Computed values

- wurtzite AlN [P63mc], vanadium (V, which isn't a vacancy) on Al's site, charge +1, spin 1/2, about Cs symmetry, nucleus: Al with 4 N at 1.87 to 1.93 Å, 3.07 Å from the atom with the most spin, mean of 2 alike: HSE06 (remark: sensitive to the k-mesh; the isotropic part lacks core polarization) principal ²⁷Al hyperfine coupling of smallest magnitude 12.8 MHz, principal ²⁷Al hyperfine coupling of second-largest magnitude 13.3 MHz, largest-magnitude principal component of A(²⁷Al) 16.9 MHz